Calculated properties

r²SCAN molecular dynamics gives one impact of a neutral 25 eV Ar atom on GaN(0001), with three Cl for every four top Ga atoms (incident along the normal, aimed at a point 0.1 Å from the highest atom, which is Cl, on a line that passes 0.13 Å from Cl 2.1 Å above the top and 0.40 Å from Ga at the top, slab at 0 K, at the moment of the greatest force on the projectile) (remark: one trajectory, not a mean) a force acting on the projectile of 35.1 eV/Å, a distance between the projectile and the nearest Cl atom of 1.60 Å and a projectile depth d below the host's uppermost atom (d < 0 above it) of -3.47 Å.